Calculated properties

With ωB97M-V//PBE0-D3(BJ), we obtain for the gas-phase reaction Rh(C5Me5)(CO)2 + H2 → RhH(CO)2 + C5Me5H (remark: not checked against measurements) a reaction enthalpy at 298 K of 172.9 kJ/mol, a reaction Gibbs energy, Δ_rG, at T = 298 K and p = 1 bar of 149 kJ/mol, a reaction Gibbs energy, Δ_rG, at T = 500 K and p = 1 bar of 133 kJ/mol and a reaction Gibbs energy, Δ_rG, at T = 700 K and p = 1 bar of 117 kJ/mol. With PBE0-D3(BJ) on r²SCAN+rVV10 geometries, we obtain for the reaction Si-O + NH3 → Si-NH2 + H-O of one molecule with one Si-O bond in amorphous silicon oxycarbide with 9% C and no H (modelled as Si42C10O64) (at one 1.66 Å bond picked as typical, with the attacked Si bonded to 3 O and 1 C, and the leaving O to 2 Si at an angle of 129° to the bond) (remark: barely checked against measurements; the glass is a bond-switching model; probably about 0.2 eV too low, to judge by coupled cluster on molecules) a transition-state energy relative to the gas-phase molecule and pristine glass of 1.31 eV. With HSE06 ΔSCF on r²SCAN+rVV10 geometries, we obtain for an O atom (bonded to O and 3 Mg of the surface) of reacted atomic O (turned into HO2 (with OH from the slab, on Mg)) on MgO(111) (hydroxylated, bridging OH: 13.1 nm⁻²) (coverage 1.09 per nm²) (remark: not checked against measurements; other products may be lower; less sure, as electrons probably drifted into a level that the hole pulls down) an O 1s core-level shift with respect to O bound to 2 H atoms in gaseous H2O of -4.94 eV. With r²SCAN+rVV10, we obtain for gadolinium-doped wurtzite AlN (33.3% of cation sites) ((0001) film at -3% biaxial strain, one quasi-random Al32Gd16N48 cell, single domain) (remark: not checked against measurements) an elastic constant C11 of 248 GPa, an elastic constant C12 of 133 GPa, an elastic constant C13 of 128 GPa, an elastic constant C33 of 288 GPa and an elastic constant C44 of 44 GPa.